{"compound": "AgInCuSn", "space_group": "Pmn21", "system": "(100) surface, 4.1 Å film", "method": "GGA-PBEsol", "average nearest-neighbor distance [Å]": 2.605, "film thickness measured between the outermost atomic centers [Å]": 2.313, "shortest interatomic distance [Å]": 2.557}
{"compound": "molybdenum diphosphide (100) surface", "space_group": "C2/m, no. 12", "system": "3.7 Å thick film", "method": "GGA-PBE", "average nearest-neighbor distance [Å]": 2.439, "film thickness measured between the outermost atomic centers [Å]": 1.859, "shortest interatomic distance [Å]": 2.439}